Calculated properties

When AgCdHgAlTe4 [I-4] is calculated with GGA-PBEsol, the longitudinal speed of sound in a polycrystal is 3.272 km/s, the transverse speed of sound in a polycrystal is 1.589 km/s and the elastic Debye temperature is 167.2 K. We ran GGA-PBEsol on Ba2SrCaSe2S2 [P2/m] and found that its longitudinal speed of sound in a polycrystal is 4.382 km/s, its transverse speed of sound in a polycrystal is 2.521 km/s and its elastic Debye temperature is 269.4 K. We ran MACE-MPA-0 (machine-learned potential) on HfTiFeIr [F-43m] and found that its longitudinal speed of sound in a polycrystal is 4.529 km/s, its transverse speed of sound in a polycrystal is 2.271 km/s and its elastic Debye temperature is 304.1 K. We ran HSE06 hybrid DFT on ZrRhSb [F-43m] and found that its longitudinal speed of sound in a polycrystal is 5.447 km/s, its transverse speed of sound in a polycrystal is 2.938 km/s and its elastic Debye temperature is 356.9 K. When TiAuAl [F-43m] is calculated with r2SCAN meta-GGA, the longitudinal speed of sound in a polycrystal is 5.133 km/s, the transverse speed of sound in a polycrystal is 2.759 km/s and the elastic Debye temperature is 346.0 K. When Sc8As3PSb4 [I4/mmm] is calculated with GGA-PBEsol, the longitudinal speed of sound in a polycrystal is 5.229 km/s, the transverse speed of sound in a polycrystal is 2.959 km/s and the elastic Debye temperature is 349.7 K. When Lu3ScGe4 [Cm] is calculated with GGA-PBEsol, the longitudinal speed of sound in a polycrystal is 4.429 km/s, the transverse speed of sound in a polycrystal is 2.612 km/s and the elastic Debye temperature is 317.6 K. We ran r2SCAN meta-GGA on VMo3Ru12 [Imm2] and found that its longitudinal speed of sound in a polycrystal is 6.738 km/s, its transverse speed of sound in a polycrystal is 3.712 km/s and its elastic Debye temperature is 513.0 K.